DFT results

* Ba1 Nb6 O9 Zn1 (Pmm2), middle dopant pair: HSE12s (remark: doubtful: it includes the strain energy of another functional's geometry) binding energy Eb of the defect pair (negative for attraction) 0.057 eV
* Pd7Au (Fm-3m): DFT-PBEsol lattice parameter along the a axis 7.806 Å
* Nb2 Pd5 Ru1 (Pbam), neutral antisite Ru on the Nb sublattice, 32-atom host supercell: DFT-r2SCAN average outward displacement of the defect's nearest neighbors -0.001 Å, maximum displacement of a host atom from its unrelaxed position 0.067 Å
* SrMg4AgZn2 (R-3m): rVV10 (remark: doubtful: it includes the strain energy of another functional's geometry) enthalpy of formation -0.11 eV per atom